Calculated properties

[HSE06] an O vacancy with added Se near the interface of amorphous SiO2 on amorphous InGaZnO4, 1.3 Å into the amorphous InGaZnO4 from interface 1 (remark: one site in one model; a metastable level; the glass itself may hold the carrier; the passivant doesn't stay bonded at the defect; includes a wider rearrangement of the stack; an unsure charge correction; this method missed its lab check): transition level above valence band of amorphous InGaZnO4 (+6/+5) = 2.25 eV, transition level above valence band of amorphous InGaZnO4 (+5/+4) = 0.59 eV